Calculated properties

1. NbRb₃O₄ (I4̄2m), biaxially strained by +4.5% in the (100) plane: HSE calculated band-gap energy 4.55 eV